Calculated properties

Calculations on hexagonal Be2Zr [P6/mmm] with DFT (r2SCAN) yield an energy of formation of -0.19 eV per atom.
With hybrid DFT (HSE06), we obtain for HfMoN2 [Pnma] (remark: doubtful: it includes the strain energy of another functional's geometry) an energy of formation of -1.15 eV per atom.
With PET-OMat-S (machine-learned potential), we obtain for Ag4Zn5Al [P4/mmm] an energy of formation of -0.04 eV per atom.
With hybrid DFT (HSE06), we obtain for monoclinic ordered PbSnTe1.25Se0.75 [Cm] (remark: doubtful: it includes the strain energy of another functional's geometry) an energy of formation of -0.38 eV per atom.
With DFT (r2SCAN), we obtain for rhombohedral Ni2CuAl5 [R3m] an energy of formation of -0.16 eV per atom.
With optB86b-vdW, we obtain for rhombohedral Pt3PdSe8 [R-3m] (remark: doubtful: it includes the strain energy of another functional's geometry) an energy of formation of -0.32 eV per atom.
With hybrid DFT (HSE06), we obtain for monoclinic TiCu3O4 [Cm] (remark: doubtful: it includes the strain energy of another functional's geometry) an energy of formation of -1.40 eV per atom.
Calculations on orthorhombic Sc4Ni3PtPd4Zn2Cd2 [Fmm2] with MACE-MPA-0 (machine-learned potential) yield an energy of formation of -0.61 eV per atom.
With DFT (r2SCAN), we obtain for monoclinic K2CaSn2S4 [C2/m] an energy of formation of -1.27 eV per atom.
Calculations on Al2Si2SO5 [Cm] with SevenNet-l3i5 (machine-learned potential) yield an energy of formation of -2.27 eV per atom.
Calculations on Ti4NbRu5 [P4/mmm] with r2SCAN-L (remark: doubtful: it includes the strain energy of another functional's geometry) yield an energy of formation of -0.67 eV per atom.
With PET-OMAD-S (machine-learned potential), we obtain for tetragonal ZrPt5Zn4 [P4/mmm] an energy of formation of -0.65 eV per atom.
With rMS-RPBEl, we obtain for tetragonal SrCa2Al [P4mm] (remark: doubtful: it includes the strain energy of another functional's geometry) an energy of formation of -0.04 eV per atom.
Calculations on orthorhombic LiCeSn2 [Cmcm] with DFT (PBEsol) yield an energy of formation of -0.51 eV per atom.
Calculations on CuCdGaS3 [Cm] with hybrid DFT (HSE06) yield an energy of formation of -0.73 eV per atom.
Experimentally, Bi2S3 (bismuthinite, Pnma) has a formation enthalpy of -143.1 kJ/mol. Calculations on rhombohedral Bi2S3 [R-3c] with DFT (LDA) yield an energy of formation of -0.34 eV per atom.
With PET-MAD-S 1.6 (machine-learned potential), we obtain for trigonal Pt3Ag2 [P-3m1] an energy of formation of -0.04 eV per atom.
With DFT (LDA), we obtain for cubic Fe5Al8 [I-43m] an energy of formation of -0.32 eV per atom.
Calculations on tetragonal La2YP2 [P4/mbm] with PET-OMAD-S (machine-learned potential) yield an energy of formation of -1.26 eV per atom.
With SOGGA, we obtain for a two-dimensional structure of monoclinic Hf2Ti2SnS10 [C2/m] (1L) (remark: doubtful: it includes the strain energy of another functional's geometry) an energy of formation of -1.20 eV per atom.
With PET-OMat-S (machine-learned potential), we obtain for Mn3Ga2Al [Cmmm] an energy of formation of -0.20 eV per atom.
With hybrid DFT (HSE06), we obtain for trigonal AlSiCN [P3m1] an energy of formation of -0.87 eV per atom.
With LAK, we obtain for BaSbAsP [C2] (remark: doubtful: it includes the strain energy of another functional's geometry) an energy of formation of -0.67 eV per atom.
With DFT (r2SCAN), we obtain for triclinic Fe4As3PSe4 [P1] an energy of formation of -0.22 eV per atom.